First-principles data

Task: estimate the DFT-PBEsol result for Bi1 Co1 S3 (space group P4mm) (+2% uniaxial strain along [001], other dimensions held).
Answer: calculated bandgap energy 0.00 eV

Q: What does DFT-PBEsol give for Ge1 Pd4 Si3 (space group Pm) (+1.2% biaxial strain in the (001) plane)?
A: The calculated bandgap energy is 0.00 eV.